Simulation summary

| crystal | symmetry | theory | enthalpy of mixing ΔH_mix from the Cmcm end members BaCaZn and BaCaCd [meV/atom] |
|---|---|---|---|
| Ba4Ca4ZnCd3 | Cm | r²SCAN | 3.845 |